Simulation summary

At the r²SCAN level, the four-layer ABC-stacked (cubic) inclusion on (0001) in InAs (indium monoarsenide) (space group #186) (both interfaces combined, period 57 Å) (remark: not checked against measurements; a shift away from the gap comes only from the repetition) shows a theoretical bandgap narrowing of 0.018 eV, a valence band maximum relative to that of the perfect crystal of -0.006 eV and a conduction band offset relative to the perfect crystal (positive upward) of -0.025 eV.
At the rev-vdW-DF2//r²SCAN+rVV10 level, the ligand transfer F* + TiCl4 → Cl* + TiFCl3, which hands Cl to a top Zn atom (originally bonded to 4 F and 1 O) on fluorinated wurtzite ZnO(10-10), with 11.9 F per nm² (1.34 nm² cell) (remark: r2SCAN+rVV10 missed its lab check on barriers; a higher saddle may lie on the way; a ligand has nearly transferred in the adsorbed state; a lower path may exist; the barrier may be largely the molecule's release from another site; the saddle covers only part of the step; the surface is metastable, as it has a lower form) shows an E(TS) − E(adsorbed state) of 0.52 eV.